crystal; space group; method; remark; result
NiPd3Zn2; #65; r2SCAN meta-GGA; -; net spin moment 0.00 μB/atom
Zr2TaCu6; P6/mmm; r2SCAN meta-GGA; -; "Ta NQCC (absolute value) 277 MHz; highest pure quadrupole resonance frequency of tantalum 59.4 MHz; Vzz at the Cu nucleus 4.82 ×10²¹ V/m²; asymmetry parameter of the electric field gradient at Cu 0.16; Cu NQCC (absolute value) 25.6 MHz; highest pure quadrupole resonance frequency of copper 12.9 MHz"
Bi2FeInO6; #146; r²SCAN+U; -; absolute local spin moment on Fe including SOC 3.96 μB
Ag7TeSe3; #8; r2SCAN meta-GGA; -; "plasma energy 2.19 eV; r.m.s. Fermi speed 2.80 ×10⁵ m/s; resistivity–mean free path product (ρλ) 31.4 ×10⁻¹⁶ Ω m²; min. plasma freq. 2.11 eV; maximum Drude plasma frequency 2.30 eV; resistivity × MFP along the best axis 29.5 ×10⁻¹⁶ Ω m²"
ZrPd5As; P4/mmm; r2SCAN meta-GGA; -; "mean atoms-in-molecules (AIM) basin volume for Zr 12.5 Å³; mean atoms-in-molecules (AIM) basin volume for Pd 17.3 Å³; mean atoms-in-molecules (AIM) basin volume for As 15.2 Å³"
BaAu5In2; #62; r2SCAN meta-GGA; -; "average Ba Bader charge 1.42 e; average Au Bader charge -0.57 e; average In Bader charge 0.71 e"
RbCrGeS3; #11; r2SCAN meta-GGA; -; "effective valence band density of states (300 K) 6.4e+19 per cm³; VB1–VB2 splitting in the spin channel of the VBM 0.86 eV; depth of the opposite-spin valence-band top below the VBM 0.14 eV"
B20 RhGe; -; r2SCAN meta-GGA; -; "unscreened intraband plasma energy 1.74 eV; αs (opaque sample) 52 %; visible light transmittance of a 10 nm film 17 %; avg. Im ε_inter for λ from 800 to 2500 nm 28"
CoRuIr2; #123; r2SCAN meta-GGA; metallic, and in good metals electrons carry most of the heat; "B/G 1.61; longitudinal speed of sound 5.77 km s⁻¹; transverse acoustic velocity 3.36 km s⁻¹; mean acoustic wave velocity 3.73 km s⁻¹; θD 469 K; minimal lattice thermal conductivity (k_min) 1.2 W/(m·K)"
ZrVSn; P4/nmm; r2SCAN meta-GGA; -; "Zr 4d orbital occupancy per atom 3.1; centroid of the occupied Zr 4d PDOS (EF = 0) -1.64 eV; V 3d orbital occupancy per atom 3.9; centroid of the occupied V 3d PDOS (EF = 0) -1.41 eV; Sn 5s orbital occupancy per atom 1.3; centroid of the occupied Sn 5s PDOS (EF = 0) -8.08 eV"
MgAlGe; #62; r2SCAN meta-GGA; -; "real permittivity ε′ at 633 nm -0.76; imaginary part of the dielectric function at 633 nm 23"
ordered Cs0.5Rb0.5SnSb; #156; HSE06 hybrid DFT; -; "calculated Eg^dir 0.65 eV; calculated Eg (with SOC) 0.49 eV; calculated minimum direct band gap with spin-orbit coupling 0.53 eV"
Hf2TiPd9; #123; r2SCAN meta-GGA; -; net spin moment 0.02 μB/atom
Tl3AcNp2Te6; #12; r²SCAN+rVV10; -; magnetization 0.21 T
K4Hf5O12; #164; r2SCAN meta-GGA; -; "average K Bader charge 0.83 e; average Hf Bader charge 2.65 e; average O Bader charge -1.38 e"
KNaAgSb; #11; r²SCAN+rVV10; -; calculated energy band gap 1.12 eV